transition-state theory on rev-vdW-DF2//r2SCAN+rVV10 predicts that the reaction O-GaMe2* + H2O → O-GaMe(OH)* + CH4 (co-reactant's ligand exchange; following O-H* + GaMe3 → O-GaMe2* + CH4; the grafted Ga is bonded to one O and one OH of the surface) on hydroxylated α-Al2O3(0001) with 15.3 bridging OH per nm² (calculated in a cell of 1.37 square nanometers) (remark: r2SCAN+rVV10 missed its lab check on barriers) has a log10 of the gas-surface reaction rate per available site (s⁻¹) at a reactant partial pressure of 1 Torr and 100 °C of -3.1, a log10 of the gas-surface reaction rate per available site (s⁻¹) at a reactant partial pressure of 1 Torr and 200 °C of -2.0, a log10 of the gas-surface reaction rate per available site (s⁻¹) at a reactant partial pressure of 1 Torr and 300 °C of -1.2, a log10 of the gas-surface reaction rate per available site (s⁻¹) at a reactant partial pressure of 1 Torr and 400 °C of -0.7, a common logarithm of the rate coefficient in s⁻¹ for reaction from the adsorbed state at T = 100 °C of -0.3 and a common logarithm of the rate coefficient in s⁻¹ for reaction from the adsorbed state at T = 200 °C of 2.6.
DFT-HSE06 gives Ga substituting for As near the interface of Al2O3 with the cation-terminated In0.5Ga0.5As(001) surface (In0.5Ga0.5As side of interface 2 between the lower cation-terminated In0.5Ga0.5As(001) surface and Al2O3, depth 0.7 Å, site bonded to 2 Ga and 2 In) (remark: one site in one model; one charge is only metastable; includes a wider rearrangement of the stack; the defect moves or rebonds away from this site; not converged with the cell's size; this method missed its lab check; includes rebonding) a Franck–Condon (vertical) charge transition level, +1 → +2, above the In0.5Ga0.5As valence band edge of 0.09 eV, an ionic relaxation energy in charge state +2 after a vertical transition from charge state +1 of 0.55 eV and a mass-weighted displacement ΔQ between charge states +2 and +1 of 7.0 amu^½ Å.